Calculated properties

monoclinic PdGa₆Al in C2/m, no. 12 | r²SCAN | electronic density of states at the Fermi level N(E_F) 0.31 per eV per atom
cubic Fr₂LiAmBr₆ in Fm3̄m, no. 225 | r2SCAN+rVV10 | μ_0M_s 0.20 T
Hf3GaCN in P-3m1 | r²SCAN | unscreened Drude plasma energy 3.24 eV | smallest eigenvalue of the unscreened plasma frequency tensor 1.93 eV | first (lowest) plasmon energy 17.99 eV | solar energy absorption of an opaque layer 44 % | VLT (10 nm film) 22 % | width of the hyperbolic region 0.00 eV
hexagonal RbAs₄O₆I in P6/mmm, no. 191 | r2SCAN+rVV10 | E_f -1.4 eV atom⁻¹
rhombohedral VWCrRh₉ in R3m, no. 160 | r²SCAN | net magnetization 0.1 Bohr magnetons per atom
C15H17NO2S in P-1 | r2SCAN+SOC | spin-splitting energy ΔE (VB) 0.00 meV | valence-band spin-splitting constant 0.00 eV Å | spin splitting of the conduction band 0.00 meV | conduction-band spin-splitting coefficient α 0.00 eV Å
AgAu6 in P4/mmm | r²SCAN | silver 4d density of states at the Fermi energy per eV per silver atom 0.037 | gold 5d density of states at the Fermi energy per eV per gold atom 0.055
orthorhombic Rb₂NaHgCl₅ in Cmc2₁, no. 36 | r2SCAN+rVV10 | calculated band gap 2.9 eV